First-principles data

Calculations on the reaction O(surface) + F2(g) → 2 F(surface) + 1/2 O2(g) on rearranged model of F-containing a-HfO2 with O replaced at an areal density of 2.5 nm⁻² by 2 F per O (1.20 nm^2 surface supercell) with r2SCAN+rVV10 (remark: not checked against measurements; a rebuilt layer, which a real surface needn't reach; one patch of a glass that a learned potential made; the slab may be too thin) yield a mean reaction energy between zero coverage and this coverage of -4.83 eV.

Calculations on the reaction H(surface) + 1/2 Cl2(g) → Cl(surface) + 1/2 H2(g) on Si(111), H-capped at every top Si atom, with Cl in place of 7.8 H per nm² (1.15 nm^2 surface supercell) with rev-vdW-DF2//r2SCAN+rVV10 (remark: r2SCAN+rVV10 missed its lab check on metals) yield a mean reaction energy between zero coverage and this coverage of -1.67 eV.

Calculations on the reaction 1/2 Br2(g) → Br(surface) on Br-adsorbed Cu(110) (θ = 5.6 Br/nm², initially adsorbate-free surface) (0.72 nm^2 surface supercell) with rev-vdW-DF2//r2SCAN+rVV10 (remark: r2SCAN+rVV10 missed its lab check) yield a mean reaction energy between zero coverage and this coverage of -2.06 eV and a mean energy change of the reaction on going from 2.8 nm⁻² to this coverage of -2.09 eV.

With r2SCAN+rVV10, we obtain for the reaction S(g) → S(surface) on S-adsorbed Al(110) (θ = 2.2 S/nm², initially adsorbate-free surface) (0.90 nm^2 surface supercell) (remark: this method missed its lab check) a mean reaction energy between zero coverage and this coverage of -5.03 eV.